{"compound": "L12 PdCu3", "space_group": "Pm-3m", "system": "-1.5% uniaxial strain along [110]", "method": "DFT-LDA", "remark": "doubtful: the k-mesh, or the interpolation on it, may be too coarse", "DOS within ~0.2 eV of EF [states/eV per atom]": 0.381, "⟨vF⟩ [10⁵ m/s]": 6.820}
{"compound": "MoCuAl2", "space_group": "P4/mmm, #123", "method": "DFT-LDA", "DOS within ~0.2 eV of EF [states/eV per atom]": 0.654, "⟨vF⟩ [10⁵ m/s]": 3.189}
{"compound": "Ni5Mn3", "space_group": "I4/mmm, #139", "method": "r2SCAN meta-GGA", "DOS within ~0.2 eV of EF [states/eV per atom]": 0.864, "spin polarization around the Fermi energy [%]": -64.49, "maximum local spin moment [μ_B]": 3.771}
{"compound": "Ru2RhAl", "space_group": "P4/mmm, #123", "method": "DFT (PBEsol)", "DOS within ~0.2 eV of EF [states/eV per atom]": 1.261, "⟨vF⟩ [10⁵ m/s]": 2.941, "isotropic shear modulus μ (Hill approximation) [GPa]": 90.65, "Young's modulus (Voigt–Reuss–Hill average) [GPa]": 243.7, "single-crystal elastic constant C11 [GPa]": 453.5, "single-crystal elastic constant C12 [GPa]": 109.6}
{"compound": "AlTaNi2", "space_group": "P4/mmm, #123", "method": "AM05", "DOS within ~0.2 eV of EF [states/eV per atom]": 0.650, "⟨vF⟩ [10⁵ m/s]": 5.025}
{"compound": "ZrCo7", "space_group": "Fm-3m, #225", "method": "DFT (PBEsol)", "DOS within ~0.2 eV of EF [states/eV per atom]": 1.222, "spin polarization around the Fermi energy [%]": -53.88, "isotropic shear modulus μ (Hill approximation) [GPa]": 82.37, "Young's modulus (Voigt–Reuss–Hill average) [GPa]": 217.0, "single-crystal elastic constant C11 [GPa]": 256.7, "single-crystal elastic constant C12 [GPa]": 168.7}
{"compound": "Ta4RhIn", "space_group": "I422, #97", "method": "DFT (PBEsol)", "DOS within ~0.2 eV of EF [states/eV per atom]": 0.941}
{"compound": "Ru5Co", "space_group": "Cmmm, #65", "method": "DFT (PBEsol)", "DOS within ~0.2 eV of EF [states/eV per atom]": 1.088}
{"compound": "Y2TiPd6", "space_group": "P6/mmm", "method": "mBEEF", "remark": "doubtful", "DOS within ~0.2 eV of EF [states/eV per atom]": 0.696, "maximum local spin moment [μ_B]": 1.077}
{"compound": "Mn3Si", "space_group": "Pm-3n", "method": "HISS", "remark": "doubtful", "DOS within ~0.2 eV of EF [states/eV per atom]": 0.326, "isotropic shear modulus μ (Hill approximation) [GPa]": 60.13, "Young's modulus (Voigt–Reuss–Hill average) [GPa]": 141.8, "single-crystal elastic constant C11 [GPa]": 180.5, "single-crystal elastic constant C12 [GPa]": 20.32, "single-crystal elastic constant C44 [GPa]": 49.58}
{"compound": "Au2InBi2", "space_group": "P63/mmc, #194", "system": "at 6 GPa", "method": "BLYP", "DOS within ~0.2 eV of EF [states/eV per atom]": 0.339}
{"compound": "In3As2Sb", "space_group": "P-3m1", "method": "SCAN", "DOS within ~0.2 eV of EF [states/eV per atom]": 0.459}
{"compound": "Y2C electride", "system": "+5.4% [0001]/[11-20] shear strain", "method": "DFT (PBEsol)", "DOS within ~0.2 eV of EF [states/eV per atom]": 0.916, "⟨vF⟩ [10⁵ m/s]": 2.308, "E_strained − E_unstrained [meV per atom]": 2.146, "shear stress [GPa]": 0.600}
{"compound": "Hf2Ti2MoIr3", "space_group": "I-4m2", "system": "-0.5% biaxial strain in the (001) plane", "method": "r2SCAN meta-GGA", "remark": "doubtful: the average over energy may be far from the value at the Fermi level itself, and can even change the other way", "DOS within ~0.2 eV of EF [states/eV per atom]": 0.458}
{"compound": "TaNiB", "space_group": "Cmcm, #63", "system": "at 4 GPa", "method": "optB88-vdW", "DOS within ~0.2 eV of EF [states/eV per atom]": 0.339}
{"compound": "AlMo3", "space_group": "Immm, #71", "method": "DFT (PBEsol)", "DOS within ~0.2 eV of EF [states/eV per atom]": 0.746, "⟨vF⟩ [10⁵ m/s]": 3.796}
{"compound": "HfNiGa", "space_group": "P-62m, #189", "system": "+3% axial strain in the [0001] direction", "method": "r2SCAN meta-GGA", "DOS within ~0.2 eV of EF [states/eV per atom]": 0.379}
{"compound": "Sc3Se2S2", "space_group": "C2/m", "system": "+1% uniaxial strain along [010]", "method": "DFT (PBEsol)", "DOS within ~0.2 eV of EF [states/eV per atom]": 0.444, "E_strained − E_unstrained [meV per atom]": 0.609, "σ (uniaxial, tension positive) [GPa]": 0.982}
{"compound": "LaYSbBi", "space_group": "R3m", "system": "+1% uniaxial strain along [11-20]", "method": "r2SCAN+D3(BJ)-ATM+SOC", "DOS within ~0.2 eV of EF [states/eV per atom]": 0.135}
{"compound": "Ir7In", "space_group": "Fm-3m", "method": "DFT (PBEsol)", "remark": "doubtful", "DOS within ~0.2 eV of EF [states/eV per atom]": 0.779}
{"compound": "MnFe5Cd4", "space_group": "P4/mmm, #123", "system": "same cell size and shape as MnFe5Ga4", "method": "OFR2", "DOS within ~0.2 eV of EF [states/eV per atom]": 0.646, "spin polarization around the Fermi energy [%]": -31.73, "maximum local spin moment [μ_B]": 2.216}
{"compound": "In3Al2N3Sb2", "space_group": "Imm2", "method": "r2SCAN meta-GGA", "DOS within ~0.2 eV of EF [states/eV per atom]": 0.171}
{"compound": "MnAgCuAl", "space_group": "F-43m, #216", "method": "PBEsol+SOC", "DOS within ~0.2 eV of EF [states/eV per atom]": 0.342, "maximum local spin moment [μ_B]": 3.528, "maximum magnitude of the site-projected orbital moment [μ_B]": 0.005}
{"compound": "FePd3Ni4", "space_group": "I4/mmm, #139", "method": "PBEsol+SOC", "DOS within ~0.2 eV of EF [states/eV per atom]": 1.014, "maximum local spin moment [μ_B]": 2.966, "maximum magnitude of the site-projected orbital moment [μ_B]": 0.052}